Within PBEsol, a neutral vacancy on the O sublattice (4-fold site) in Mo2AlCsO8 [P-3m1] (36 atoms per supercell, pure elements as reference) is found to have a ΔEf of 4.84 eV.